- regular Si-N bond near the interface of nitrided SiO2 on 4H-SiC(11-20), 0.8 Å into the 4H-SiC from interface 1, total charge 0, reaction: among the atoms of Si-N + H2O, a step that breaks Si-O and O-H and forms Si-O, Si-O and N-H: RPBE (remark: one path at one site in one model; a more direct path may be much lower; not checked against measurements) ΔE_TS vs. neutral site + H₂O(g) 2.82 eV